Compound & Symmetry & Theory & Frequency of the strongest IR mode [cm^-1] & Absolute infrared intensity of the most intense band [km/mol] & Total intensity of the IR-active modes [km/mol] & Maximum polar LO phonon wavenumber [cm^-1] \\
\hline
LaBS$_{3}$ & Pna2$_{1}$ & r2SCAN & 808 & 556 & 2693 & 886 \\
MnFe(PO4)2 & P21/m & r2SCAN+U and HSE06 & 1079 & 2325 & 11922 & 1229 \\
Bi$_{6}$SnSe$_{10}$ & R$\bar{3}$m & r2SCAN+rVV10 and r2SCAN & 66 & 5487 & 8913 & 181 \\
LiNdTiO$_{4}$ & P4/nmm & r2SCAN & 319 & 2385 & 8374 & 883 \\